Simulation summary

Calculations on ytterbium oxide bromide in P4/nmm with r²SCAN yield a net magnetic moment of 0.3 μB/atom.
With r²SCAN, we obtain for NaNbSe₂ in P6₃/mmc a net magnetic moment of 0.0 μB/atom.
With GGA-PBE, we obtain for SrOsH8 in Ccce a net magnetic moment of 0.0 μB/atom.
Calculations on Cr₂TcO₆ in P4₂/mnm with r2SCAN+rVV10 yield a net magnetic moment of 0.8 μB/atom.
With GGA-PBE, we obtain for ScCoGe₂ in Immm a net magnetic moment of 0.0 μB/atom.
Calculations on Be(BF4)F in P31c with r²SCAN yield a net magnetic moment of 0.0 μB/atom.
Calculations on Sr₂LuNbO₆ in I4mm with r²SCAN yield a net magnetic moment of 0.0 μB/atom.
With HSE06+D3, we obtain for Hg₃(AsO₄)I in P2₁ a net magnetic moment of 0.0 μB/atom.
With r2SCAN+U, we obtain for TlMn₂F₅ in Cmmm a net magnetic moment of 0.0 μB/atom.
Calculations on Cs₂NiPdF₆ in I4/mmm with r2SCAN+U yield a net magnetic moment of 0.0 μB/atom.
With r²SCAN, we obtain for UIr₂As₂ in P4/nmm a net magnetic moment of 0.0 μB/atom.
With GGA-PBE, we obtain for Na5MgSiAs in P-6m2 a net magnetic moment of 0.0 μB/atom.
With r²SCAN, we obtain for GdCoGa in Pnma a net magnetic moment of 2.1 μB/atom.
Calculations on Li2(OH)Cl in P4mm with r2SCAN+D4 yield a net magnetic moment of 0.0 μB/atom.
Calculations on Na2CoS2 in Ibam with GGA-PBE yield a net magnetic moment of 0.0 μB/atom.
With r2SCAN+rVV10, we obtain for CsC3N3Se3 in C2/c a net magnetic moment of 0.0 μB/atom.
With HSE, we obtain for Ba₂AuI₅ in C2/m a net magnetic moment of 0.0 μB/atom.
With r2SCAN+rVV10, we obtain for Ta₂WReS₂ in P4mm a net magnetic moment of 0.0 μB/atom.
With r2SCAN+U, we obtain for NaVO₂ in I4₁/amd a net magnetic moment of 0.0 μB/atom.
With r²SCAN, we obtain for Li₂MoFeAs₂ in P4̄m2 (remark: the magnetic order is undecided) a net magnetic moment of 0.0 μB/atom.
Calculations on ZrIr3B4 in P63/m with r²SCAN yield a net magnetic moment of 0.0 μB/atom.
With r2SCAN+U+rVV10, we obtain for V₂SCl₃ in C2/c a net magnetic moment of 0.0 μB/atom.
Calculations on Ca₂Pt₃O₈ in R3̄m with GGA-PBE yield a net magnetic moment of 0.0 μB/atom.
With r²SCAN, we obtain for ThPtGe in Amm2 a net magnetic moment of 0.0 μB/atom.